Simulation summary

r²SCAN run on orthorhombic Sc3Mg4Al(011) (Immm, no. 71) finished: γ_surf = 1.07 J/m²
r²SCAN+rVV10 run on cubic Ho3TlC(110) (Pm-3m, no. 221) finished: E_vac − E_F = 2.46 eV
r²SCAN+rVV10 run on monoclinic Cu2Al2Te3S (C2, no. 5) finished: calculated density = 5.04 g/cm³, energy relative to competing phases = 33 meV per atom, cohesion energy = 3.79 eV atom⁻¹
HSE06 run on monoclinic TbGaSn2O7 (P21/c, no. 14) (remark: 4f levels left out) finished: theoretical minimum direct energy gap = 3.76 eV